DFT (PBEsol) predicts that the titanium nickel silicide TiNiSi4 [R-3m, #166] (under uniaxial strain of -0.5% in the [11-20] direction) has a c-axis length of 22.65 Å, a D_calc of 4.202 g cm⁻³, an average distance from each atom to its closest neighbor of 2.352 Å, a shortest Ti nearest-neighbour distance of 2.575 Å, a longest Ti bond length in the first coordination shell of 2.739 Å and a mean strain normal to the load axis of 0.157 %. DFT (r2SCAN) predicts that the tantalum platinum sulfide TaPtS4 [P2/m, #10] (under an applied pressure of 0.5 GPa) has a calculated electronic band gap of 0.00 eV. DFT (r2SCAN) predicts that manganese diboride (MnB2) [P6/mmm, #191] (remark: not the ground state; doubtful) has a lowest optical phonon frequency at Γ (imaginary shown as negative) of 338.8 cm⁻¹. PBE+D3(BJ) predicts that CuAu-ordered Ga2AsP ((001) biaxial strain, ε = -3%) has a m_e* of 0.35 m_0. DFT (PBEsol) gives MgSiO3 [C2/m] a m_e* of 0.39 m_0. As measured, Rb2NiF6 (Fm-3m) has a = 8.44 Å (cubic). DFT (PBEsol) gives rubidium hexafluoronickelate(IV) (Rb2NiF6) [Fm-3m, #225] a cell parameter a of 8.396 Å, a D_calc of 3.857 g cm⁻³, an average distance from each atom to its closest neighbor of 2.055 Å, a shortest F nearest-neighbour distance of 1.790 Å and a longest F bond length in the first coordination shell of 1.790 Å. DFT (PBEsol) gives tetragonal perovskite lead titanate a lowest optical phonon frequency at Γ (imaginary shown as negative) of 87.03 cm⁻¹. DFT (PBEsol) gives the Ta-W compound TaW3 [Pm-3n, #223] ((110) biaxial strain, ε = -2%) an average DOS within approximately ±0.2 eV of the Fermi level of 0.640 states/eV per atom, an E_strain of 17.91 meV/atom and an average in-plane stress (σ_xx + σ_yy)/2 (tensile > 0) of -8.879 GPa. DFT (PBE) gives the titanium tungsten oxide TiWO5 [Amm2, #38] a longest O bond length in the first coordination shell of 2.030 Å. DFT (PBE) predicts that the Sm-Cr-Al compound SmCr4Al8 [I4/mmm, #139] has a cell parameter a of 8.978 Å and a c-axis length of 5.059 Å. CHGNet 0.3.0 (machine-learned potential) gives 14H-SiC [P3m1] (+0.5% biaxial strain in the (10-10) plane) an E_strain of 0.393 meV/atom and an average in-plane stress (σ_xx + σ_yy)/2 (tensile > 0) of 1.251 GPa. MACE-MPA-0 (machine-learned potential) gives the nickel tin silicide Ni4Sn3Si [Pm, #6] a volume of 15.7 Å³ per atom. DFT (PBEsol) gives the tantalum tungsten nitride TaW3N4 [Pmm2, #25] a D_calc of 16.00 g cm⁻³, an average distance from each atom to its closest neighbor of 2.186 Å, a cell parameter a of 2.870 Å, a cell parameter along the b axis of 5.746 Å, a c-axis length of 4.964 Å and a mean distance d_avg of the 6 nearest atoms from the W site of 2.190 Å. hybrid DFT (HSE06) predicts that Zn5S3Se2 [I-4m2] has a calculated electronic band gap of 2.95 eV. DFT (LDA) predicts that In4Te2SeS [Pm, #6] (remark: doubtful: it includes the strain energy of another functional's geometry) has an E_f of -0.34 eV/atom. In experiments on unstrained FeSi (B20, P213), the band gap is 0.06 eV (approximate value). LDA (VWN) predicts that epsilon-iron monosilicide [P213, #198] ((111) biaxial strain, ε = -1%) (remark: doubtful: the gap is so narrow that the bands may be crossed or inverted) has a calculated electronic band gap of 0.09 eV.